First-principles data

With DFT-HSE06, we obtain for ordered RbAlSe1.5S0.5 [P1, triclinic] an average nearest-neighbor distance around Se (CN = 2) of 2.391 angstrom.

Calculations on KAlSe2 [C2/c] with DFT-HSE06 yield an average nearest-neighbor distance around Se (CN = 2) of 2.393 angstrom.

Calculations on Cs2Ti2TeSe3 [P1] with DFT-HSE06 yield an average nearest-neighbor distance around Se (CN = 2) of 2.453 angstrom.